Computed values

Within HSE06, a Lu<sub>Y</sub> (q = 0) center (site 1 of 2) in La<sub>3</sub>Y<sub>2</sub>LuO<sub>9</sub> (space group P3m1) (30-atom supercell, referenced to the pure elements) (remark: doubtful: it includes the strain energy of another functional's geometry) is found to have a formation enthalpy of 0.22 eV.
K<sub>4</sub>AgCl<sub>5</sub> (space group I4) was studied in LDA (remark: doubtful: it includes the strain energy of another functional's geometry), where its ΔE<sub>f</sub> equals -1.75 eV per atom.
B<sub>5</sub>PAs<sub>3</sub>Sb (11-20) (space group R3m) (film thickness 3.4 Å) was studied in r²SCAN, where its VBM depth below vacuum equals 5.57 eV.
A (110)-oriented film of Fe<sub>2</sub>Ge (~11 Å thick, outermost Fe replaced by Co) was studied in HISS, where its net magnetic moment μ equals 1.58 μ_B/atom.
Ti<sub>2</sub>Ir (space group I4/mmm) was studied in LDA (remark: doubtful: it includes the strain energy of another functional's geometry), where its ΔE<sub>f</sub> equals -0.74 eV per atom.
Mo2CSi (space group P-6m2) was studied in r²SCAN, where its density of states N(E) averaged over approximately E<sub>F</sub> ± 0.2 eV equals 0.369 states/eV per atom and its average v<sub>F</sub> equals 4.361 10⁵ m/s.
Within HSE06, SrLa<sub>2</sub>AlO (space group P4/mmm) is found to have a density of states N(E) averaged over approximately E<sub>F</sub> ± 0.4 eV of 0.373 states/eV per atom.
N substituting for O (next to 2 Ag) in Ba2AgO3 (space group Immm) (1 in 15) was studied in HSE06 (remark: doubtful: the cells may differ in a second way, such as a distortion that only some of them made, so their differences needn't come from the stated change), where its density of states N(E) averaged over approximately E<sub>F</sub> ± 0.4 eV equals 0.003 states/eV per atom.
SrNbO<sub>3</sub> (1 0 0) (space group I4/mcm) (film thickness 11.3 Å) was studied in HSE06, where its E<sub>vac</sub> − E<sub>F</sub> equals 2.48 eV.
Nb2CrFe3 (space group R-3m) was studied in PET-OMat-S (machine-learned potential), where its ΔE<sub>f</sub> equals -0.10 eV per atom.
Within r²SCAN+SOC, a N<sub>i</sub> (q = 0) center in TaNb<sub>2</sub>WP<sub>4</sub> (space group Pmm2) (32-atom supercell, referenced to the pure elements) (remark: doubtful: it includes the strain energy of another functional's geometry) is found to have a formation enthalpy of 1.67 eV.
A v<sub>Hf</sub> (q = 0) center (site 2 of 2) in Hf<sub>4</sub>ZnInN<sub>2</sub> (space group P-6m2) (32-atom supercell) was studied in r²SCAN, where its density of states N(E) averaged over approximately E<sub>F</sub> ± 0.4 eV equals 0.365 states/eV per atom.
Ce<sub>3</sub>YRh<sub>4</sub>P<sub>4</sub> (space group C2) was studied in GGA-PBEsol, where its ΔE<sub>f</sub> equals -1.27 eV per atom.
Within r²SCAN, a v<sub>Na</sub> (q = 0) center in NaIO<sub>3</sub> (space group Pnma) (40-atom supercell, referenced to the pure elements) is found to have a formation enthalpy of 5.43 eV.
Mn2ZrGe2 (space group I4/mmm) was studied in GGA-PBEsol, where its net magnetic moment μ equals 0.82 μ_B/atom.
La<sub>6</sub>Pd<sub>13</sub>Zn<sub>4</sub> (space group Im-3m) was studied in HSE06, where its density of states N(E) averaged over approximately E<sub>F</sub> ± 0.4 eV equals 0.323 states/eV per atom.
Within r²SCAN, CsK3Ta3BiO12 (space group R-3m) is found to have a ΔE<sub>f</sub> of -2.45 eV per atom.
Within r²SCAN, Be<sub>2</sub>Ge<sub>2</sub>PAs<sub>3</sub> (space group C2) is found to have a ΔE<sub>f</sub> of -0.27 eV per atom.
Within HISS+SOC, LaPSe (1 1 0) (space group Pnma) (film thickness 10.3 Å) is found to have a CBM depth below vacuum of 3.03 eV.
The (100) surface of Rh4Zn3Sb (space group I4/mmm) (6.5 Å film) was studied in GGA-PBEsol, where its density of states N(E) averaged over approximately E<sub>F</sub> ± 0.2 eV equals 0.601 states/eV per atom.
In2GaAl2Sb5 (space group I-4m2) was studied in PET-OMAD-S+D3(BJ) (machine-learned potential) (remark: without LO-TO splitting), where its highest Γ-point phonon frequency equals 327 cm^-1.
Within HSE06, a (010)-oriented film of Sc<sub>2</sub>PtPdGa<sub>4</sub> (thickness ≈ 8 Å, indices referred to the ordered cell, In substituted for the outermost Ga) is found to have a calculated electronic band gap of 0.00 eV.
Within r²SCAN, Ga<sub>4</sub>AlAs<sub>5</sub> (1 0 0) (space group I-4) (film thickness 13.5 Å) (remark: doubtful: it includes the strain energy of another functional's geometry) is found to have a surface energy per unit area of 1.16 J/m².
Pb(Mn) in quadruple perovskite YMn3Al4O12 (sublattice concentration 1/6) was studied in r²SCAN (remark: not the ground state), where its largest single-site spin moment (m<sub>max</sub>) equals 3.797 μB.